Simulation summary

elementary step CH₃COH* + * → CH₂COH* + H* on Rh(111) / r2SCAN+rVV10//rev-vdW-DF2 (remark: the same calculation in rev-vdW-DF2 missed its lab check; the slab's lower magnetic state isn't used) / activation barrier from the adsorbed reactant 0.47 eV
Si₃H₈* → SiH₃SiHSiH₃* + H* on O-precovered, Si-terminated tetragonal MoSi₂(112) (12.1 O/nm²), periodic surface cell of 1.24 square nanometres / optB88-vdW//rev-vdW-DF2 (remark: the same calculation in rev-vdW-DF2 missed its lab check on clean surfaces' barriers; the surface itself rearranges; the layer has a lower arrangement that the search missed; may include a further rebuilding of the surface) / activation barrier from the adsorbed reactant 1.32 eV / reverse activation barrier from the separately adsorbed products 1.56 eV
elementary step SiF₂N(CH₃)₂* + * → N(CH₃)₂* + SiF₂* on Si-terminated TiSi₂(111) in the C54 phase / r2SCAN+rVV10//rev-vdW-DF2 (remark: the same calculation in rev-vdW-DF2 missed its lab check) / activation barrier from the adsorbed reactant 0.89 eV
the reaction CO* → C* + O* on Si-terminated TaSi2(10-12) / rev-vdW-DF2 (remark: this method missed its lab check) / activation barrier from the adsorbed reactant 1.03 eV / energy of the transition state relative to the gas-phase reactant -0.40 eV
the reaction MoO2(CH3)Br* → MoO2Br* + CH3* on Mo(110) / rev-vdW-DF2 (remark: this method missed its lab check) / activation barrier from the adsorbed reactant 0.31 eV
decomposition of adsorbed Ta(NH₂)F₂ to adsorbed Ta(NH₂)F and adsorbed F on the nitrogen-terminated (101̄1) face of ε-TaN / rev-vdW-DF2 (remark: this method missed its lab check) / activation barrier from the adsorbed reactant 0.47 eV
Al(N(CH₃)₂)2Cl* → Al(N(CH₃)₂)Cl* + N(CH₃)₂* on the Al/Rh-terminated RhAl(110) surface / r2SCAN+rVV10//rev-vdW-DF2 (remark: the same calculation in rev-vdW-DF2 missed its lab check) / activation barrier from the adsorbed reactant 0.70 eV / energy of the transition state relative to the gas-phase reactant -2.24 eV
the reaction NO* → N* + O* on Ni/Si-terminated NiSi(111) / r2SCAN+rVV10//rev-vdW-DF2 (remark: the same calculation in rev-vdW-DF2 missed its lab check) / activation barrier from the adsorbed reactant 0.22 eV
CH₃CHCH₂(ads) → CH₃CHCH(ads) + H(ads) on Al-terminated γ-TiAl(110) / optB88-vdW//rev-vdW-DF2 (remark: the same calculation in rev-vdW-DF2 missed its lab check) / activation barrier from the adsorbed reactant 0.65 eV / energy of the transition state relative to the gas-phase reactant 0.20 eV
elementary step CH₃N(CH₂)CHC(CH₂)O* + * → CH₂N(CH₂)CHC(CH₂)O* + H* on Cu(111) / RPBE//rev-vdW-DF2 / activation barrier from the adsorbed reactant 1.20 eV
the reaction CHNC(CH3)NC* → CH3C(N)NC* + CH* on Ir(111) / optB88-vdW//rev-vdW-DF2 (remark: the same calculation in rev-vdW-DF2 missed its lab check) / activation barrier from the adsorbed reactant 1.50 eV
reaction star-C4* → CCC* + C* on Si-terminated MnP-type RhSi(011) (axes b < a < c), star-C4: three bare carbon atoms around a fourth / rev-vdW-DF2 (remark: this method missed its lab check) / activation barrier from the adsorbed reactant 1.00 eV
reaction Ir(C2H4)2(Cp)* → Ir(C2H4)2* + (Cp)* on Al/Ir-terminated IrAl(110) / RPBE//rev-vdW-DF2 (remark: the path may rise further; a lower path, on which other bonds change too, may exist; only an estimate, as no saddle converged; the reactant is unbound in this method, so this means little) / activation barrier from the adsorbed reactant 2.26 eV
surface reaction BHN(C(CH₃)(NCH₃))(CH₃)(ads) → BN(C(CH₃)(NCH₃))(CH₃)(ads) + H(ads) on Ru(101̄5) / rev-vdW-DF2 (remark: this method missed its lab check; a bond is so stretched that an adsorbate may be little more than its pieces) / activation barrier from the adsorbed reactant 0.01 eV
elementary step CHC* → CH* + C* on the Ni termination of δ-Ni₂Si(100) in the b < a < c cell setting / rev-vdW-DF2 (remark: this method missed its lab check) / activation barrier from the adsorbed reactant 1.84 eV
CH₃NHC(a) → CH₃NC(a) + H(a) on CoAl(110)-Al/Co / rev-vdW-DF2 (remark: this method missed its lab check) / activation barrier from the adsorbed reactant 1.36 eV
reaction CH2NH* → CHNH* + H* on Si-terminated ZrSi2(021) (axes c < a < b) / RPBE//rev-vdW-DF2 / activation barrier from the adsorbed reactant 1.04 eV / energy of the transition state relative to the gas-phase reactant -0.13 eV
Si₃H₈* → SiH₃SiH₂* + SiH₃* on Co/Si-terminated CoSi(100) / r2SCAN+rVV10//rev-vdW-DF2 (remark: the same calculation in rev-vdW-DF2 missed its lab check; an adsorbate has partly split; it probably has a faster way to split; the slab's lower magnetic state isn't used) / activation barrier from the adsorbed reactant 0.49 eV
elementary step *OH → *H + *O on the Si-terminated (111) surface of NiSi₂ / rev-vdW-DF2 (remark: this method missed its lab check) / activation barrier from the adsorbed reactant 1.50 eV
formation of Mo(NH)F₂* and H* from Mo(NH₂)F₂* on the Mo/N-terminated β-Mo₂N(001) slab / optB88-vdW//rev-vdW-DF2 (remark: the same calculation in rev-vdW-DF2 missed its lab check) / activation barrier from the adsorbed reactant 1.17 eV
the reaction Ti(NH2)Cl4* → TiCl4* + NH2* on N/Ti-terminated TiN(100) / RPBE//rev-vdW-DF2 / activation barrier from the adsorbed reactant 1.12 eV
the reaction Ir(C2H4)2(Cp)* → Ir(cyclo[CCHCHCHCH])(C2H4)2* + H* on Si-terminated IrSi(011) (axes b < a < c) / r2SCAN+rVV10//rev-vdW-DF2 (remark: the same calculation in rev-vdW-DF2 missed its lab check; an adsorbed state has a lower form, perhaps behind a barrier) / activation barrier from the adsorbed reactant 0.57 eV
elementary step CHOH* + * → CH* + OH* on Al-terminated RuAl(100) / r2SCAN+rVV10//rev-vdW-DF2 (remark: the same calculation in rev-vdW-DF2 missed its lab check) / activation barrier from the adsorbed reactant 0.07 eV
HCHO(a) → HCO(a) + H(a) on Al₃Sc(111)-Al/Sc / r2SCAN+rVV10//rev-vdW-DF2 (remark: the same calculation in rev-vdW-DF2 missed its lab check) / activation barrier from the adsorbed reactant 1.00 eV / energy of the transition state relative to the gas-phase reactant -1.41 eV